DFT results

HfTa₃V₈ intermetallic (space group P3m1) by HSE06 → mean density of states in a window of roughly ±0.4 eV centred on EF 0.987 states/eV per atom